Simulation summary

germanium oxide in I4/m, vanadium-on-Ge substitution, x_V = 12.5%
functional: r2SCAN50
theoretical occupied-unoccupied gap: 7.210 eV
M_tot per cell: 1 μB
maximum local spin moment: 0.873 μB

RbTe in Pbam, Ca-on-Rb substitution, sublattice concentration 1/16
functional: r2SCAN+D4
theoretical occupied-unoccupied gap: 0.000 eV

Al7As2Sb5 in R3m, Ge substituting for Al (site 3 of 7), 1 in 21
functional: DFT (r2SCAN)
theoretical occupied-unoccupied gap: 0.000 eV

epsilon-iron monosilicide in P2₁3, Sn-on-Fe substitution, x_Sn = 12.5%
functional: DFT (PBEsol)
theoretical occupied-unoccupied gap: 0.000 eV

CuRhF₆ in R-3, Bi-on-Rh substitution, sublattice concentration 1/4
functional: hybrid DFT (HSE06)
theoretical occupied-unoccupied gap: 0.326 eV
M_tot per cell: 8 μB
maximum local spin moment: 1.126 μB

Ti4AlN3 in P63/mmc, C substituting for N (site 1 of 2), 4.17% C
functional: hybrid DFT (HSE06)
theoretical occupied-unoccupied gap: 0.000 eV

InGa2As3 in Pmm2, Pb substituting for Ga (site 2 of 3), 1 in 8
functional: DFT (LDA)
theoretical occupied-unoccupied gap: 0.000 eV

KLiMnCl₆ in P312, neutral O interstitial, supercell of 27 atoms
functional: DSH
theoretical occupied-unoccupied gap: 0.000 eV
M_tot per cell: 11 μB
maximum local spin moment: 3.722 μB

Sn₂S₃Te, N-on-S substitution (site 2 of 3) in a sheet, sublattice concentration 1/18
functional: DFT (r2SCAN)
theoretical occupied-unoccupied gap: 0.000 eV

In₂Ga₅Sb₇ in R3m
functional: DFT (LDA)
theoretical occupied-unoccupied gap: 0.000 eV

ZrPdGe in Pnma
functional: HSEsol
theoretical occupied-unoccupied gap: 0.000 eV

LaCrP₂O₈ in P-3, neutral Cr antisite on the P site, supercell of 36 atoms
functional: hybrid DFT (HSE06)
theoretical occupied-unoccupied gap: 2.437 eV
M_tot per cell: 10 μB
maximum local spin moment: 2.848 μB